polar orthorhombic (Pca21) ZrO2 with In on 12.5% of the cation sites and Nb on 12.5% of the cation sites, stress-free, one quasi-random Zr24In4Nb4O64 cell, single domain, axis 1 the long one and 3 along the polarization as counted from fluorite / GGA-PBEsol (remark: not checked against measurements) / stiffness tensor element c11 297 GPa / stiffness tensor element c22 350 GPa / stiffness tensor element c33 341 GPa / stiffness tensor element c23 119 GPa / stiffness tensor element c13 86 GPa / stiffness tensor element c12 118 GPa
wurtzite GaN with Mg on 18.8% of the cation sites and compensating vacancies on 6.25% of the N sites, stress-free, one quasi-random Ga39Mg9N45 cell, single domain / DFT-LDA (remark: not checked against measurements) / stiffness tensor element c11 265 GPa / stiffness tensor element c12 112 GPa / stiffness tensor element c13 87 GPa / stiffness tensor element c33 298 GPa / stiffness tensor element c44 71 GPa
GaN (wurtzite), Zn content 16.7% and Nb content 8.33% of cation sites, stress-free, one quasi-random Ga36Zn8Nb4N48 cell, single domain / r²SCAN (remark: not checked against measurements) / stiffness tensor element c11 315 GPa / stiffness tensor element c12 130 GPa / stiffness tensor element c13 101 GPa / stiffness tensor element c33 336 GPa / stiffness tensor element c44 82 GPa
wurtzite Ga0.75Sc0.25N with Y on 4.17% of the cation sites, stress-free, one quasi-random Ga34Sc12Y2N48 cell, single domain / r2SCAN+rVV10 (remark: not checked against measurements) / stiffness tensor element c11 287 GPa / stiffness tensor element c12 142 GPa / stiffness tensor element c13 121 GPa / stiffness tensor element c33 246 GPa / stiffness tensor element c44 77 GPa
wurtzite Zn0.67Mg0.33O with Al on 8.33% of the cation sites and compensating vacancies on 4.17% of the cation sites, stress-free, one quasi-random Zn26Mg16Al4O48 cell, single domain / r2SCAN+rVV10 (remark: not checked against measurements) / stiffness tensor element c11 199 GPa / stiffness tensor element c12 115 GPa / stiffness tensor element c13 102 GPa / stiffness tensor element c33 150 GPa / stiffness tensor element c44 42 GPa
B4 ZnO with 4.17% S occupancy of the anion site, stress-free, Zn48O46S2 cell, single domain / HSE (remark: not checked against measurements) / stiffness tensor element c11 206 GPa / stiffness tensor element c12 116 GPa / stiffness tensor element c13 101 GPa / stiffness tensor element c33 215 GPa / stiffness tensor element c44 42 GPa
Al0.75Sc0.25N (wurtzite), Zr content 6.25% of cation sites, compensating cation vacancies 2.08% of cation sites, (0001) film at +1% biaxial strain, one quasi-random Al32Sc12Zr3N48 cell, single domain / r²SCAN (remark: not checked against measurements) / stiffness tensor element c11 293 GPa / stiffness tensor element c12 141 GPa / stiffness tensor element c13 122 GPa / stiffness tensor element c33 203 GPa / stiffness tensor element c44 112 GPa
wurtzite AlN doped with Zn on 6.25% of cation sites and charge-compensated by vacancies on 2.08% of the N sites, stress-free, one quasi-random Al45Zn3N47 cell, single domain / GGA-PBEsol (remark: not checked against measurements) / stiffness tensor element c11 347 GPa / stiffness tensor element c12 131 GPa / stiffness tensor element c13 104 GPa / stiffness tensor element c33 323 GPa / stiffness tensor element c44 100 GPa
wurtzite AlN with Yb on 4.17% of the cation sites, stress-free, one quasi-random Al46Yb2N48 cell, single domain / r2SCAN+rVV10 (remark: not checked against measurements) / stiffness tensor element c11 385 GPa / stiffness tensor element c12 140 GPa / stiffness tensor element c13 113 GPa / stiffness tensor element c33 356 GPa / stiffness tensor element c44 116 GPa
wurtzite AlN with Ca on 4.17% of the cation sites and O on 4.17% of the anion sites, stress-free, one quasi-random Al46Ca2N46O2 cell, single domain / DFT-LDA (remark: not checked against measurements) / stiffness tensor element c11 369 GPa / stiffness tensor element c12 144 GPa / stiffness tensor element c13 116 GPa / stiffness tensor element c33 334 GPa / stiffness tensor element c44 108 GPa
GaN (wurtzite), Zn content 8.33% and Ta content 4.17% of cation sites, stress-free, one quasi-random Ga42Zn4Ta2N48 cell, single domain / r2SCAN+rVV10 (remark: not checked against measurements) / stiffness tensor element c11 341 GPa / stiffness tensor element c12 135 GPa / stiffness tensor element c13 104 GPa / stiffness tensor element c33 370 GPa / stiffness tensor element c44 89 GPa
wurtzite AlN with Sc on 41.7% of the cation sites, stress-free, one quasi-random Al28Sc20N48 cell, single domain / DFT-LDA / stiffness tensor element c11 299 GPa / stiffness tensor element c12 166 GPa / stiffness tensor element c13 147 GPa / stiffness tensor element c33 136 GPa / stiffness tensor element c44 108 GPa
vacancy-compensated Al-doped Pca2₁ Hf0.75Zr0.25O2, Al on 12.5% of cation sites and vacancies on 3.12% of O sites, stress-free, one quasi-random Hf21Zr7Al4O62 cell, single domain, axis 1 the long one and 3 along the polarization as counted from fluorite / HSE (remark: not checked against measurements) / stiffness tensor element c11 213 GPa / stiffness tensor element c22 371 GPa / stiffness tensor element c33 330 GPa / stiffness tensor element c23 123 GPa / stiffness tensor element c13 34 GPa / stiffness tensor element c12 104 GPa
Lu-substituted wurtzite Al0.83Sc0.17N (12.5% cation-site substitution), stress-free, one quasi-random Al34Sc8Lu6N48 cell, single domain / HSE (remark: not checked against measurements) / stiffness tensor element c11 305 GPa / stiffness tensor element c12 147 GPa / stiffness tensor element c13 129 GPa / stiffness tensor element c33 227 GPa / stiffness tensor element c44 102 GPa
vacancy-compensated Be-doped Pca2₁ Hf0.5Zr0.5O2, Be on 9.38% of cation sites and vacancies on 4.69% of O sites, stress-free, one quasi-random Zr15Hf14Be3O61 cell, single domain, axis 1 the long one and 3 along the polarization as counted from fluorite / r²SCAN (remark: not checked against measurements) / stiffness tensor element c11 322 GPa / stiffness tensor element c22 331 GPa / stiffness tensor element c33 343 GPa / stiffness tensor element c23 116 GPa / stiffness tensor element c13 111 GPa / stiffness tensor element c12 129 GPa
vacancy-compensated Er-doped Pca2₁ ZrO2, Er on 18.8% of cation sites and vacancies on 4.69% of O sites, stress-free, one quasi-random Zr26Er6O61 cell, single domain, axis 1 the long one and 3 along the polarization as counted from fluorite / GGA-PBEsol (remark: not checked against measurements; the polar phase is strongly distorted; a more distorted form of the stress-free polar phase is lower) / stiffness tensor element c11 296 GPa / stiffness tensor element c22 367 GPa / stiffness tensor element c33 372 GPa / stiffness tensor element c23 128 GPa / stiffness tensor element c13 101 GPa / stiffness tensor element c12 121 GPa
hexagonal wurtzite GaN, (0001) film at +2% biaxial strain, single domain / r2SCAN+rVV10 (remark: not checked against measurements) / stiffness tensor element c11 329 GPa / stiffness tensor element c12 106 GPa / stiffness tensor element c13 90 GPa / stiffness tensor element c33 362 GPa / stiffness tensor element c44 100 GPa
polar Pca2₁ phase of Hf0.5Zr0.5O2 doped with N on 9.38% of anion sites and compensated by vacancies on 4.69% of O sites, stress-free, one quasi-random Hf16Zr16O55N6 cell, single domain, axis 1 the long one and 3 along the polarization as counted from fluorite / DFT-LDA (remark: not checked against measurements; the polar phase is strongly distorted; a more distorted form of the stress-free polar phase is lower) / stiffness tensor element c11 373 GPa / stiffness tensor element c22 424 GPa / stiffness tensor element c33 398 GPa / stiffness tensor element c23 150 GPa / stiffness tensor element c13 131 GPa / stiffness tensor element c12 163 GPa
Yb-substituted wurtzite GaN (33.3% cation-site substitution), stress-free, one quasi-random Ga32Yb16N48 cell, single domain / GGA-PBEsol (remark: not checked against measurements) / stiffness tensor element c11 242 GPa / stiffness tensor element c12 128 GPa / stiffness tensor element c13 116 GPa / stiffness tensor element c33 208 GPa / stiffness tensor element c44 65 GPa
vacancy-compensated Y-doped Pca2₁ ZrO2, Y on 6.25% of cation sites and vacancies on 1.56% of O sites, (111) film at +2% biaxial strain, one quasi-random Zr30Y2O63 cell, single domain, axis 1 the long one and 3 along the polarization as counted from fluorite / r²SCAN (remark: not checked against measurements) / stiffness tensor element c11 253 GPa / stiffness tensor element c22 353 GPa / stiffness tensor element c33 358 GPa / stiffness tensor element c23 108 GPa / stiffness tensor element c13 67 GPa / stiffness tensor element c12 87 GPa
polar orthorhombic (Pca21) HfO2 with Ti on 12.5% of the cation sites, (001) film at +2% biaxial strain, one quasi-random Hf28Ti4O64 cell, single domain, axis 1 the long one and 3 along the polarization as counted from fluorite / DFT-LDA (remark: not checked against measurements) / stiffness tensor element c11 202 GPa / stiffness tensor element c22 357 GPa / stiffness tensor element c33 348 GPa / stiffness tensor element c23 97 GPa / stiffness tensor element c13 46 GPa / stiffness tensor element c12 45 GPa
Sb-substituted wurtzite GaN (25% cation-site substitution), stress-free, one quasi-random Ga36Sb12N48 cell, single domain / HSE (remark: not checked against measurements) / stiffness tensor element c11 230 GPa / stiffness tensor element c12 100 GPa / stiffness tensor element c13 101 GPa / stiffness tensor element c33 287 GPa / stiffness tensor element c44 73 GPa
polar orthorhombic (Pca21) HfO2 with Y on 12.5% of the cation sites and compensating vacancies on 3.12% of the O sites, stress-free, one quasi-random Hf28Y4O62 cell, single domain, axis 1 the long one and 3 along the polarization as counted from fluorite / r²SCAN (remark: not checked against measurements) / stiffness tensor element c11 338 GPa / stiffness tensor element c22 383 GPa / stiffness tensor element c33 389 GPa / stiffness tensor element c23 131 GPa / stiffness tensor element c13 109 GPa / stiffness tensor element c12 141 GPa
wurtzite AlN with Sc on 25% of the cation sites, (0001) film at +1% biaxial strain, one quasi-random Al36Sc12N48 cell, single domain / r²SCAN (remark: not checked against measurements) / stiffness tensor element c11 320 GPa / stiffness tensor element c12 137 GPa / stiffness tensor element c13 125 GPa / stiffness tensor element c33 226 GPa / stiffness tensor element c44 113 GPa